OH⁻-mediated Si–N bond scission in the SiCN model cluster SiF3-NHCH3 in water, 3 additional explicit water molecules, 1 M etchant, associative pathway, not the lowest path found / PBE0-D3(BJ)/SMD//B3LYP-D4 (remark: this method missed its lab check; ωB97M-V's Si-N barriers are far below those from measured etch rates) / maximum Gibbs energy rise from the reactants or any minimum to a later transition state at 25 °C: 41.3 kJ/mol